germanium-I, Fᵢ–Ga_Ge, most stable geometry for each charge state by HSE06 -> P_min (q = 0), lowest principal value of the elastic dipole tensor Pij (P > 0 for expansion) 4.8 eV, second-largest principal component of the elastic dipole tensor for charge state 0 (positive if the defect expands the lattice) 5.1 eV, elastic dipole tensor, max. principal value (q = 0, > 0 for expansion) 14.2 eV